| Formula | Space group | System | Method | Remark | Result |
|---|---|---|---|---|---|
| Ir₃PdCu₂ | P4mm | - | SevenNet-l3i5 (machine-learned potential) | - | Voigt–Reuss–Hill shear modulus 65.50 GPa; Hill Young's modulus E_H 176.2 GPa; single-crystal elastic constant C11 315.6 GPa; single-crystal elastic constant C12 116.8 GPa; single-crystal elastic constant C13 166.4 GPa; single-crystal elastic constant C33 198.3 GPa |
| HfWZr2C4 | R-3m | - | PET-MAD-S 1.6 (machine-learned potential) | - | lowest Γ-point phonon frequency excluding acoustic modes (imaginary reported as negative) 75.60 cm⁻¹ |
| NbVS₄ | C2/m | - | LDA | doubtful: it includes the strain energy of another functional's geometry | ΔE_f -1.3 eV atom⁻¹ |
| As₂TeSeBr₂ | Pm | - | rVV10 | - | ΔE_f -0.4 eV atom⁻¹ |
| NiCu₂Sn₄ | C2/m | - | PBEsol | - | Debye temperature from elastic constants 274.2 K |
| Co₂Pt₃Pd₂ | C2/m | collinear AFM, moments changing sign from one (010) plane to the next | TM | - | electronic DOS in a window of about ±0.4 eV centered on the Fermi energy 0.984 states/eV per atom; largest local magnetic moment (spin contribution) 2.027 μ_B |
| MgPtGa | I4mm | - | PBEsol | - | electronic DOS in a window of about ±0.2 eV centered on the Fermi energy 0.272 states/eV per atom; mean Fermi speed 8.410 10⁵ m/s |
| Sb₆TeO₁₂ | R-3 | - | r²SCAN | - | bulk modulus K 22 GPa |